VSi2 (Fddd) was studied in RPA@r2SCAN, where its relative energy vs. the P6422 polymorph equals 23.80 meV/atom.